DFT results

Formula; Functional; Interface distance d_int [Å]
Fe(110) bonded to X1 oxyorthosilicate-structured La2SiO5(−101); r2SCAN+rVV10; 1.97
Ti(0001) bonded to HfO2(110) (polar orthorhombic hafnia type); r2SCAN+rVV10; 1.52
Co(0001) bonded to rock salt-structured NaF(001); r2SCAN+rVV10; 2.49
CuPd(110) bonded to calcite-structured MgCO3(10−14); r2SCAN+rVV10; 2.26
Ni(111) bonded to SiO2(100) (rutile type); r2SCAN+rVV10; 1.92
Os(0001) bonded to β-YF3-structured YF3(111); r2SCAN+rVV10; 2.10
Rh(001) on Zr-ended SrZrO3(010) (orthorhombic perovskite structure); r2SCAN+rVV10; 1.74
Pb(111) bonded to TiAl-ended antiperovskite-structured Ti3AlC(001); r2SCAN+rVV10; 2.33
Co(0001) bonded to rhombohedral perovskite-structured LaAlO3(10−10); r2SCAN+rVV10; 1.54
Ta(110) bonded to rock salt-structured MgO(001); r2SCAN+rVV10; 2.54
Mo(110) bonded to BN(0001) (layered boron nitride type); r2SCAN+rVV10; 2.01
Ti(0001) on RuO2(100) (rutile structure); r2SCAN+rVV10; 0.79
Mg(0001) bonded to rock salt-structured HfC(110); r2SCAN+rVV10; 2.09
Nb(110) bonded to Si3N4(10−10) (α-silicon nitride type); r2SCAN+rVV10; 1.91
Co(0001) on Ta3N5(110) (pseudobrookite structure); r2SCAN+rVV10; 1.46
Ag(111) bonded to BaO-ended cubic perovskite-structured BaZrO3(001); r2SCAN+rVV10; 2.86